Computed values

PBEsol ΔSCF on r2SCAN+rVV10 geometries gives an F atom (in C4F6; bonded to C; F-C 1.31 Å; one of 3 alike) of reacted hexafluorobutadiene (inserted into a surface Ge-Si bond) on Si0.5Ge0.5(100), with OH on each dimer's Si and H on its Ge, on alternate sides of the row (coverage 0.82 per nm²) (remark: its lab check passed, but had no case like this; one random arrangement of the alloy; other products may be lower; less sure, as electrons probably drifted into a level that the hole pulls down) an E_B(F 1s) (adsorbate-free surface E_vac = 0, calibrated to one experimental line) of 692.99 eV.

PBEsol ΔSCF on r2SCAN+rVV10 geometries gives an F atom (in HF, which has no bond to the surface; bonded to H; accepting 2 H bonds from O, donating an H bond to O) of reacted atomic F (turned into HF (with H from the slab, with no bond to the surface)) on α-cristobalite SiO2(101) with 4.9 single silanols per nm² (coverage 0.61 per nm²) (remark: its lab check passed, but had no case like this; other products may be lower; less sure, as electrons probably drifted into a level that the hole pulls down) an E_B(F 1s) (adsorbate-free surface E_vac = 0, calibrated to one experimental line) of 692.02 eV.

HSE06 ΔSCF on r2SCAN+rVV10 geometries predicts that an F atom (bonded to Hf of the surface; accepting an H bond from O) of reacted NF3 (split into FNO (with O from the slab, with no bond to the surface) and 2 × F (on Hf)) on hydroxylated m-HfO2(-111) termination (per nm²: 2.3 terminal OH, 2.3 μ-OH, 2.3 H2O) (coverage = 0.76/nm2) (remark: its lab check passed, but had no case like this; other products may be lower) has an E_B(F 1s) (adsorbate-free surface E_vac = 0, calibrated to one experimental line) of 689.03 eV.

r2SCAN ΔSCF on r2SCAN+rVV10 geometries gives a surface F atom (bonded to Zr of the adsorbate; 0.5 Å above the adsorbate-free surface's top heavy atom) beside reacted ZrCp(NMe2)3 (split into C9H17FN2Zr (with F from the slab, on F) and C2H6N (on Si)) on F-terminated Si(100)-(2×1) (one F per dimer atom) (coverage = 0.85/nm2) (remark: its lab check passed, but had no case like this; other products may be lower) an E_B(F 1s) (adsorbate-free surface E_vac = 0, calibrated to one experimental line) of 689.61 eV.

HSE06 ΔSCF on r2SCAN+rVV10 geometries predicts that an F atom (bonded to Al of the surface; accepting an H bond from O) of reacted HF (split into F (on Al) and H2O (with OH from the slab, with no bond to the surface)) on hydroxylated (0001) surface of α-Al2O3 with OH coverages of 5.1 nm⁻² (terminal) and 5.1 nm⁻² (bridging) (coverage = 0.73/nm2) (remark: its lab check passed, but had no case like this; other products may be lower) has an E_B(F 1s) (adsorbate-free surface E_vac = 0, calibrated to one experimental line) of 690.98 eV.

r2SCAN ΔSCF on r2SCAN+rVV10 geometries predicts that an F atom (in F5Mo; bonded to Mo; F-Mo 1.82 Å; one of 3 alike) of reacted MoF6 (split into F5Mo (on O and Sn) and F (on Sn)) on bare rutile SnO2(110) (coverage 0.78 per nm²) (remark: its lab check passed, but had no case like this; other products may be lower; less sure, as electrons probably drifted into a level that the hole pulls down) has an E_B(F 1s) (adsorbate-free surface E_vac = 0, calibrated to one experimental line) of 691.93 eV.

r2SCAN ΔSCF on r2SCAN+rVV10 geometries gives an F atom (in F5Mo; bonded to Mo; one of 2 alike) of reacted MoF6 (split into F5MoO (with O from the slab, on In) and F (on In)) on clean (111) facet of bixbyite-structured In2O3 (coverage = 0.56/nm2) (remark: its lab check passed, but had no case like this; other products may be lower; less sure, as electrons probably drifted into a level that the hole pulls down) an E_B(F 1s) (adsorbate-free surface E_vac = 0, calibrated to one experimental line) of 691.17 eV.

HSE06 ΔSCF on r2SCAN+rVV10 geometries predicts that an F atom (bonded to 2 Ga of the surface) of reacted MoF6 (split into F4Mo (on Ga and O) and 2 × F (on Ga)) on clean (010) surface of β-Ga2O3 (coverage = 0.73/nm2) (remark: its lab check passed, but had no case like this; the surface is metastable, as it has a lower form; other products may be lower) has an E_B(F 1s) (adsorbate-free surface E_vac = 0, calibrated to one experimental line) of 691.19 eV.

r2SCAN ΔSCF on r2SCAN+rVV10 geometries gives an F atom (in F4S, which has no bond to the surface; bonded to S; one of 2 alike) of reacted SF6 (split into F4S (with no bond to the surface) and 2 × F (on Ti)) on TiN(111), with a full layer of NH in the places of the next N (coverage 1.08 per nm²) (remark: its lab check passed, but had no case like this; an idealized termination; other products may be lower; a charge-transfer final state, so the main line may lie higher) a F 1s BE (vs. E_F, one-point calibration to experiment) of 687.65 eV.